DFT results

At the ωB97M(2)//PBE0-D3(BJ) level, the gas-phase reaction ScEt3 + NH3 → ScEt2(NH2) + C2H6 (remark: not checked against measurements; the reactants first form a complex; the barrier from the reactants' complex may be much higher) shows an apparent enthalpy barrier of the single step at 298 K, relative to infinitely separated reactants of -44.1 kJ/mol.

According to r2SCAN molecular dynamics, the recoil ejection of SiH from the surface of H/Si(111) with one H atop every surface Si atom (kick 25° from the outward normal at a random open azimuth to the group SiH as a whole, which has 3 Si-Si bonds to the surface and whose Si lies 1.50 Å below the highest atom, 1.15 nm² cell at 0 K) (remark: not checked against measurements) has an estimated asymptotic outward kinetic energy of SiH for an initial recoil energy of 10.03 eV of 0.26 eV and an estimated asymptotic outward kinetic energy of SiH for an initial recoil energy of 11.07 eV of 1.47 eV.

According to hybrid DFT (HSE06), C on N's site next to a vacancy of B in BN [F-43m] (in its lowest form at each charge) (remark: it may have changed its form; not checked against measurements) has an ε(0/-1) − E_VBM at -2% (001) biaxial strain, lowest-energy orientation of 1.873 eV.

According to r2SCAN on r2SCAN+rVV10 geometries, an N atom (in C2H6N; bonded to 2 C, and to 2 Mo of the surface) of reacted Hf(NMe2)4 (split into C6H18HfN3 (on Mo and O) and C2H6N (on Mo)) on Mo(110)-(2×1) with 0.5 ML of O in threefold hollow sites (coverage 0.89 per nm²) (remark: other products may be lower) has a ground-state Bader charge of N of -1.19 e, a final-state Bader charge of N, including the core-hole charge of -1.17 e and a change in adsorbate Bader electron population from the ground state to the core-hole state (overestimates electron transfer) of 0.61.

According to hybrid DFT (HSE06), the In–vacancy complex (In_Zn–Vac_Zn) in ZnO (zinc oxide) (charge 0, spin 1/2, about C1 symmetry, nucleus: Zn with 4 O at 1.96 to 1.98 Å, 4.8 Å from the atom with the most spin) (remark: the isotropic part lacks core polarization) has a zinc-67 hyperfine interaction along the principal axis of weakest coupling of -0.98 MHz, a middle ⁶⁷Zn A-tensor principal value (ordered by magnitude) of -1.82 MHz and a largest-magnitude principal value of the ⁶⁷Zn hyperfine tensor of -2.01 MHz.

According to optB88-vdW//rev-vdW-DF2, Al₃Sc(111), Al/Sc-terminated: cyclo[CH₂CH₂CH₂CHCH]* → cyclo[CH₂CH₂CHCHCH]* + H* (remark: not checked against measurements) has a reaction energy for separately adsorbed reactants and products of 0.15 eV.

At the DFT (r2SCAN) level, the Cu-Al compound CuAl₂ [I4/mcm] shows an average Bader charge of Cu of -2.10 e and an average Bader charge of Al of 1.06 e.

At the r2SCAN + T-matrix and Boltzmann transport level, a substitutional Be impurity at the Al site (Be_Al) in AlN (aluminum nitride) (charge -1, no free-carrier scattering, 1e20 defects/cm³) (remark: this method missed its lab check on dopants that give free carriers; the defect's scattering is probably a little low) shows a mode-averaged phonon-defect scattering rate at ν = 2 THz of 0.089 ns⁻¹, a mode-averaged phonon-defect scattering rate at ν = 3 THz of 0.48 ns⁻¹, a mode-averaged phonon-defect scattering rate at ν = 4 THz of 1.6 ns⁻¹, a mode-averaged phonon-defect scattering rate at ν = 6 THz of 8.3 ns⁻¹, a mode-averaged phonon-defect scattering rate at ν = 8 THz of 47 ns⁻¹ and a mode-averaged phonon-defect scattering rate at ν = 12 THz of 97 ns⁻¹.

At the DFT (r2SCAN) level, a Ga atom (bonded to 5 O; 2.66 Å from the defect) at interstitial H (charge +1; as a hydroxyl; nearest metals Ga at 2.4 Å, Ga at 2.7 Å, In at 2.7 Å, Zn at 2.8 Å and Ga at 2.9 Å) in amorphous phase of In-Ga-Zn-O with 2:3:1 cation stoichiometry (remark: not checked against measurements; a learned potential made the glass; without the cell's charged background, about 0.2 eV higher per unit of positive charge; with the core hole its sign may differ) shows an initial-state ΔBE(Ga 1s) vs. the Ga mean in the defect-free film of -0.14 eV and a defect-induced initial-state shift in the Ga 1s binding energy of the same atom of 0.19 eV.

According to rev-vdW-DF2//r2SCAN+rVV10, the reaction Ru(EtCp)2 → C14H17Ru* + H* (by C-H scission; Ru(EtCp)2 = bis(ethylcyclopentadienyl)ruthenium) at a full inhibitor layer of pivalic acid (bound by tBuCOOH → C5H9O2* + ½ H2; 3.8 per nm²) on bare Ru(0001) slab (1.57 nm² cell) (remark: not checked against measurements; an unconfirmed saddle; the inhibitors move aside, over an unknown barrier) has an apparent activation energy relative to the separated reactants of 0.78 eV, a surface reaction barrier starting from the adsorbed state of 1.36 eV and a TS energy on the inhibited surface relative to that on the uninhibited surface, each at its best site of 2.61 eV.

According to hybrid DFT (HSE06), Cr on In's site in bixbyite In2O3 [Ia-3] (in its lowest form at each charge) (remark: the supercell may bias an open shell's anisotropy; not checked against measurements) has a min. slope of formation energy vs. (001) biaxial tensile strain across orientational variants of the defect, q = +1, EF = VBM of 105 meV/%, a max. slope of formation energy vs. (001) biaxial tensile strain across orientational variants of the defect, q = +1, EF = VBM of 120 meV/%, a strain sensitivity of the defect formation energy under [110] uniaxial tensile stress, signed minimum over orientations (q = +1, Fermi level at VBM) of 32 meV/% and a max. dE_f/dε over orientations (uniaxial stress ∥ [110], tensile ε > 0, q = +1, EF = E_VBM) of 40 meV/%.

At the LAK on r2SCAN geometries level, an In atom (bonded to 7 O; 3.23 Å from the defect) at interstitial H (charge +1; as a hydroxyl; nearest metals Ga at 2.3 Å, Ga at 2.3 Å, Ga at 2.5 Å, Ga at 2.9 Å and In at 3.2 Å) in amorphous In-Ga-O with In:Ga = 1:1 (remark: such values missed their lab check, which had only other elements; a learned potential made the glass) shows a ¹¹⁵In NQCC (C_Q) of -227 MHz.

According to a collision-limit estimate on r2SCAN-D4//PBE0-D3(BJ), the gas-phase reaction Ta(SiMe3)Cl4 → TaCl4 + SiMe3 (remark: not checked against measurements) has an upper bound on log10(k∞/s⁻¹) at 200 °C of -1.4, an upper bound on log10(k∞/s⁻¹) at 300 °C of 2.2 and an upper bound on log10(k∞/s⁻¹) at 400 °C of 4.7.

At the RPBE ΔSCF on r2SCAN+rVV10 geometries level, a C atom (bonded to 2 H, O and C; one of 4 alike) of intact adsorbed Si(OEt)4 on clean Si-Co-Si trilayer-terminated CoSi₂(111) (coverage 0.91 per nm²) (remark: not checked against measurements) shows a core-level C 1s binding-energy shift (relative to C bonded to 2 H, O and C in gaseous Si(OEt)4, after adding the adsorbate-free surface's work function) of -0.48 eV.

At the r2SCAN+rVV10 level, the reaction N-H* + Hf(MeCp)2Me(OMe) → N-Hf(MeCp)2(OMe)* + CH4 (Hf(MeCp)2Me(OMe) = methoxo(methyl)bis(methylcyclopentadienyl)hafnium) on amorphous Si3N4 with 4.3 NH2 and 4.3 NH per nm² (1.16 nm² cell) (remark: not checked against measurements; its edge-sharing tetrahedra may be unusually reactive; one patch of a glass that a learned potential made; the slab has a lower form) shows a reaction energy from the separated reactants to the adsorbed products of -2.12 eV, an overall reaction energy, separated reactants to separated products of -1.95 eV and an energy required to desorb the gaseous product of 0.17 eV.

At the LAK on r2SCAN geometries level, an O atom (bonded to 3 Ga; 2.85 Å from the defect) at an O vacancy (charge 0; the missing O was bonded to 4 Ga; nearest metals Ga at 1.8 Å, Ga at 2.1 Å, Ga at 2.3 Å, Ga at 2.3 Å and Ga at 3.2 Å) in amorphous In-Ga-O with In:Ga = 1:2 (remark: such values missed their lab check; a learned potential made the glass) shows a ¹⁷O quadrupolar coupling constant C_Q of 6.55 MHz.

At the HSE06 ΔSCF on r2SCAN+rVV10 geometries level, an N atom (in C6H17HfN2O2; bonded to 2 C and Hf; one of 2 alike) of the adsorbed product of the step O-Hf(NEtMe)3* + H2O2 → O-Hf(NEtMe)2(OOH)* + HNEtMe (earlier: Hf(NEtMe)4 binds at O-H and loses NEtMe as HNEtMe) on hydroxylated α-cristobalite SiO₂(101) (single silanols, 4.9 OH/nm²) (coverage 0.61 per nm²) (remark: not checked against measurements; the product may have lower forms) shows a N 1s core-electron binding energy (CEBE) relative to that of N with 2 C and one Hf as bonded neighbors in the free TEMAH molecule of 0.07 eV.

At the DFT (r2SCAN) level, Ge on Ga's site next to interstitial H in wurtzite GaN [P63mc] (net spin 0 μB at charge +2 and 1 μB at charge +1, in a metastable form at charge +2) (remark: one charge is never the lowest (negative U); the pair isn't bound at some charges; such values missed their lab check) shows a ΔE_rel at q = +2, initial geometry q = +1 of 1.18 eV, a Huang–Rhys factor in charge state +2, starting from the geometry of charge state +1 of 43, an accepting-mode phonon energy ħΩ for charge state +2, along the +2/+1 configuration coordinate of 25 meV and an accepting-mode phonon energy ħΩ for charge state +1, along the +2/+1 configuration coordinate of 28 meV.

At the r2SCAN molecular dynamics level, the recoil ejection of Ge from the surface of clean Si₀.₅Ge₀.₅(100)-p(2×2) surface with buckled dimers (kick 50° from the outward normal at a random open azimuth to the Ge atom, which has 2 Ge-Ge and 1 Ge-Si bonds to the surface and is outermost, 1.22 nm² cell at 0 K, one trajectory after a recoil of 11.74 eV) shows a ΔE_pot(t = 153.13 fs) of 5.30 eV and a ΔE_pot(t = 193.26 fs) of 5.54 eV.

According to RPBE ΔSCF on r2SCAN+rVV10 geometries, a surface Ru atom (bonded to 6 Al and 4 Ru, and to O and Si of the adsorbate; 0.2 Å above the adsorbate-free surface's top heavy atom) beside reacted Si(OEt)4 (split into C6H15O3Si (on Al and Ru) and C2H5O (on Al and Ru)) on bare RuAl(110) (coverage 1.00 per nm²) (remark: its lab check passed, but had no case like this; its calibration, in a metal, may not carry over; other products may be lower) has a Ru 3d5/2 core-level binding energy relative to EF (calibrated against one experimental peak) of 279.02 eV.

According to DFT (r2SCAN), O-segregated Ru(0001)/TaN(0001) coincidence interface, with TaN in the WC prototype and N-terminated (one solute atom per 1.01 nm², matched at 16:13 surface cells, rotated by 13.9°, TaN strained by 2.2% and 2.2%) (remark: this method missed its lab check; an idealized interface, with no sites tried inside the TaN; the fracture surfaces are metastable) has a Rice-Wang change in work of separation per solute atom, solute on the Ru fracture surface (negative if embrittling) of -2.15 eV and a ΔW_sep (solute on the Ru fracture surface) of -0.34 J m⁻².

According to ωB97M-V/SMD//B3LYP-D4 with no outer waters, [Ge(HO₂)₂(OH)₃]− in water (trigonal bipyramidal, singlet, ligand bound by 2 O, protonated at O ×2; ligand, in any protonation state: peroxide) has an ε_HOMO of -9.585 eV, an E_LUMO (possibly a diffuse state) of 0.791 eV, an implicit solvation energy of -293.2 kJ/mol and a magnitude of the dipole moment with the center of mass as origin of 3.66 D.

According to DFT (r2SCAN), a Zn atom (bonded to 4 O; 2.37 Å from the defect) at interstitial H (charge +1; as a hydroxyl; nearest metals Zn at 2.4 Å, In at 2.5 Å, In at 2.8 Å, In at 3.0 Å and In at 3.1 Å) in amorphous phase of In-Ga-Zn-O with 5:1:3 cation stoichiometry (remark: such values missed their lab check; a learned potential made the glass) has a ⁶⁷Zn quadrupolar coupling constant C_Q of 3.9 MHz and an asymmetry ηQ of the quadrupole coupling tensor of 0.88.

According to DFT (r2SCAN), an In atom (bonded to 4 O and 1 H; to 5 O without the defect; 2.15 Å from the defect) at an O vacancy holding one H (charge +1; as H on metal; the missing O was bonded to 2 In and 2 Zn; nearest metals Zn at 1.9 Å, In at 2.0 Å, In at 2.2 Å, Zn at 2.4 Å and Zn at 3.0 Å) in amorphous phase of In-Ga-Zn-O with 5:1:6 cation stoichiometry (remark: not checked against measurements; a learned potential made the glass; without the cell's charged background, about 0.2 eV higher per unit of positive charge; with the core hole its sign may differ) has an initial-state ΔBE(In 1s) vs. the In mean in the defect-free film of 0.78 eV and a defect-induced initial-state shift in the In 1s binding energy of the same atom of 0.46 eV.

At the r2SCAN+rVV10 level, tetragonal (P42/nmc) HfO2 with Te on 6.25% of the cation sites (stress-free, one quasi-random Hf30Te2O64 cell) (remark: the tetragonal cell is distorted, and is tetragonal only on average) shows an average Born effective charge of Te of 5.28 e, an average Born effective charge of Hf of 5.25 e and an average Born effective charge of O of -2.63 e.

According to r2SCAN with HSE06 band edges, a substitutional P impurity at the Zr site (P_Zr) in ZrSiO₄ [I4₁/amd] (with the pure elements as reservoirs) (remark: not checked against measurements) has a defect formation energy E^f for a mid-gap Fermi level of 10.24 eV and a most stable charge state with the Fermi level at midgap of -1 e.

At the r2SCAN+rVV10 level, Sc/Nb co-substituted Pca2₁ ZrO₂ (Sc on 3.12% of cation sites, Nb on 3.12% of cation sites) (stress-free, one quasi-random Zr30ScNbO64 cell, uniform polarization reversal with oxygen crossing the cation planes, through Pbcm) shows an average displacement of the anions with respect to the cations of 0.696 Å and an anion effective charge Z_eff averaged over its displacement of -2.02 e.

At the DFT (r2SCAN) level, (Zn, Ta)-codoped w-AlN with Zn on 25% and Ta on 12.5% of cation sites (stress-free, one quasi-random Al30Zn12Ta6N48 cell, single domain) (remark: the same calculation in r2SCAN+rVV10 missed its lab check) shows a d33 of 8.1 pm/V, a d31 of -3.0 pm/V, a d15 of -2.6 pm/V and an effective d33,f of a film clamped by its substrate, along c of 5.74 pm/V.

At the DFT (LDA) level, anatase-phase TiO₂ in which 2 Ga and 2 Ta replace Ti atoms in a cell of 8 formula units (lowest arrangement found, stress-free, space group C2/m, the ideal anatase cell's axes a ≤ b, single domain at 0 K and fixed strain) (remark: the same calculation in r2SCAN+rVV10 missed its lab check) shows a differential permittivity along a averaged over fields from −1 to +1 MV/cm of 33.5, a dielectric polarisation induced along a by a 1 MV cm⁻¹ field of 2.88 μC cm⁻² and a stored energy density at 1 MV/cm along a of 1.43 J/cm³.

At the ωB97M-V//ωB97X-D3(BJ) level, gaseous GaMe2(OEt) (name: ethoxodimethylgallium) (remark: not checked against measurements; the ion is at best metastable) shows an adiabatic EA of -0.01 eV and a first VDE of the corresponding monoanion of 0.93 eV.

At the r2SCAN + Boltzmann transport with electron-phonon scattering level, 211 MAX phase AlTa₂C (remark: this method missed its lab check) shows an electrical resistivity due to phonon scattering at 295 K, current along a of 9.72 micro-ohm cm, a c-axis phonon-limited resistivity at 295 K of 51.7 micro-ohm cm, a phonon-limited resistivity 3/Tr(σ) at 295 K of 13.3 micro-ohm cm and a phonon-limited electron mean free path at 295 K, calculated as ρλ divided by the phonon-limited resistivity of 10.0 nm.

According to rev-vdW-DF2//r2SCAN+rVV10, the reaction Ru(EtCp)2 → C14H17Ru* + H* (by C-H scission; Ru(EtCp)2 = bis(ethylcyclopentadienyl)ruthenium) at a full inhibitor layer of butanethiol (bound by BuSH → C4H9S* + ½ H2; 6.1 per nm²), less one molecule per cell, on bare Co(0001) (1.47 nm² cell) (remark: not checked against measurements) has a reaction energy from the separated reactants to the adsorbed products of 0.96 eV.